Computed values

[r2SCAN+rVV10//rev-vdW-DF2] AlH3(N(CH3)3) adsorbed on Al-terminated Al3Ta(110) precovered with 7.2 Cl per nm², 1.4 nm² cell (remark: the same calculation in rev-vdW-DF2 missed its lab check on clean surfaces; the surface itself rearranges; an adsorbed state may be short-lived; the layer has a lower arrangement that the search missed; may include a further rebuilding of the surface): adsorption energy (negative if bound) = -1.90 eV
[rev-vdW-DF2] the reaction CH3OH* → CH3* + OH* on Ru(0001) precovered with 2.5 acac per nm², 1.59 nm² cell, acac: acetylacetonate (remark: the barrier may be too high, as the path starts above the reactants' lowest state; the barrier may be too low, as DFT didn't follow the whole path): C-O distance in the transition state (breaking bond) = 2.20 Å, magnitude of the transition state's imaginary frequency (rigid slab) = 352 cm-1, net Bader charge on the adsorbate in the transition state = -0.36 e, zero-point correction to the forward barrier = -0.18 eV
[rev-vdW-DF2] Si(110) surface with all other sites capped by H, band of the bend of SiH bonded to Ge and two Si (2 modes per cell) beside the reacting site before the step BH3(g) → BH2* + H* (at two bonded surface atoms (bare Ge and bare Ge)), 1.3 nm² cell: harmonic wavenumber (intensity-weighted mean) = 595 cm-1
[HISS] tetragonal SrTiO3 (I4/mcm), Mg on Ti's site, net spin 0 μB at charge 0 and 1 μB at charge -1, in a metastable form at charge -1 (remark: one charge is never the lowest (negative U); one vibration describes it poorly; depends on the cell's size; may include a distortion of the host itself; from an extrapolated curve; such values missed their lab check): Huang Rhys factor (charge 0, from the geometry of charge -1) = 56, Huang Rhys factor (charge -1, from the geometry of charge 0) = 140
[r2SCAN + T-matrix and Boltzmann transport] C (Fd3̄m, #227), substitutional Be dopant, charge +1, 3 unpaired electrons, no free-carrier scattering, 1e20 defects/cm³, 300 K, relaxation-time approximation (remark: this method missed its lab check on dopants that give free carriers; leaves out scattering by the defect's spin or reorientation): phonon frequency (below which 50% of the heat is carried) = 7.3 THz, phonon mean free path (below which 50% of the heat is carried) = 950 nm
[r2SCAN molecular dynamics] ordered In₀.₅Ga₀.₅As, struck Ga lattice atom, CuAu-ordered zinc blende structure, bonded to 4 As, 144-atom cell at 0 K, kicked along [0.33 -1 -0.5], 25° from pointing at a bonded neighbour, on a line that passes 1.0 Å from the As atom 2.3 Å ahead (remark: not checked against measurements; the damage lies in a narrow window, as a stronger kick left none; from the kinematics of one head-on collision with a free atom): minimum Xe ion energy to give the threshold recoil (for any lasting damage) = 12.6 eV, minimum electron energy to give the threshold recoil (for any lasting damage) = 284 keV
[HSE06] C vacancy near the interface of SiO₂ on the (11̄00) face of 4H-SiC, 0.2 Å into the 4H-SiC from interface 2, at a site bonded to 1 O + 3 Si, Fermi level at the VBM of 4H-SiC, against graphite (remark: one site in one model; the defect moves or rebonds away from this site; includes a wider rearrangement of the stack; not checked against measurements): formation energy (charge +1) = -2.40 eV, formation energy (charge 0) = -2.31 eV, formation energy (charge -1) = 1.75 eV, formation energy (charge -2) = 5.38 eV
[r2SCAN] BeO (beryllium oxide) (P6₃mc, #186), wurtzite structure, in shear on (0001) along [1-100], other stresses relaxed: strain energy (at 1.4% shear strain) = 0.6 meV/atom, strain energy (at 3.5% shear strain) = 3.8 meV/atom, strain energy (at 7% shear strain) = 15.2 meV/atom, strain energy (at 10.5% shear strain) = 33.7 meV/atom, strain energy (at 14% shear strain) = 58.7 meV/atom, strain energy (at 17.5% shear strain) = 89.3 meV/atom
[r2SCAN+rVV10] a single Mo adatom at a B step (with a triangular microfacet) of Os(0001) (remark: this method missed its lab check on metal adatoms): adsorption energy at the step's foot, from the free atom (negative if bound) = -5.665 eV
[LAK on r2SCAN geometries] CdTe (F-43m) with As on 1.56% of the Te sites (2.3×10²⁰ cm⁻³), periodic array of neutral dopants, at the undoped r2SCAN+rVV10 lattice, no spin-orbit coupling (remark: not checked against measurements): shift of the valence band edge on doping (aligned at the host's cores) = 0.055 eV, spectral weight kept by the valence band edge = 91 %, share of the valence band edge on As = 4.8 %, shift of the conduction band edge on doping (aligned at the host's cores) = 0.011 eV, spectral weight kept by the conduction band edge = 100 %, share of the conduction band edge on As = 0.7 %
[HSE06] monoclinic ZrO₂ (P2₁/c, #14), interstitial F atom paired with F substituting for O, charge +1, spin 1/2, on the O site with 3 Zr at a mean 2.09 Å, about C1 symmetry, nucleus: Zr with 7 O at 2.06 to 2.27 Å, 2.16 Å from the atom with the most spin: quadrupole coupling eQVzz/h of ⁹¹Zr = 18.1 MHz, field-gradient asymmetry η = 0.50, net spin on the atom (in its Voronoi cell) = -0.015 electrons, net s spin on the atom (in its PAW sphere) = -0.002 electrons, net p spin on the atom (in its PAW sphere) = -0.001 electrons, net d spin on the atom (in its PAW sphere) = -0.012 electrons
[BEEF-vdW on rev-vdW-DF2 geometries] bare rutile TiO₂(110), ordered monolayer of the alcohol C10H5F17O (R-OH → RO* + H*, R = 1H,1H,2H,2H-perfluorodecyl, H* on a surface anion), 2.09 molecules per nm², 2 per cell (remark: this kind of calculation missed its lab check; sensitive to the slab's thickness; such changes were mostly too negative): change in work function on coating (the step in the vacuum level, with no band bending) = -0.67 eV
[r2SCAN] K substituting for W in amorphous W₂C, mean over sites (remark: not checked against measurements; a learned potential made the glass; some hops differ from the host atom's; only 1 site gave a value; sites were chosen for an easy hop of the host's atom): binding energy to a neighbouring W vacancy (positive if they attract) = 0.98 eV
[RPBE on r2SCAN geometries] MoS₂ (molybdenum sulfide), struck S lattice atom, 2H polytype, bonded to 3 Mo, 150-atom cell at 0 K, at r2SCAN+rVV10's lattice, kicked about 3° off the line of one of its bonds, away from that neighbour, 98° from pointing at a bonded neighbour, 133° from the c axis, on a line that passes 0.2 Å from the S atom 4.8 Å ahead, one trajectory after a recoil of 9.09 eV (remark: not checked against measurements): potential energy over the perfect crystal's (at the trajectory's highest frame) = 7.94 eV
[HSE06-D3(BJ)//r2SCAN+rVV10] otherwise H-covered Ge(110), reaction SnH3* + H* → SnH2* + H2(g) (elimination from an adsorbed fragment; the group's H leaves with the other site's H) at two bonded surface atoms (Ge-SnH3 and Ge-H), 1.36 nm² cell (remark: not checked against measurements): activation barrier = 1.51 eV, reverse barrier (from the adsorbed products) = 0.32 eV
[rev-vdW-DF2] bare Mo(110), band of the W-C stretch of C bonded to O and W (mixed with the skeletal bend at C bonded to O and W; 2 modes per cell) at the reacting site after the step W(CO)6 → W(CO)5* + CO*, 1.1 nm² cell (remark: such values missed their lab check in r2SCAN+rVV10; the product may have lower forms): harmonic wavenumber (intensity-weighted mean) = 413 cm-1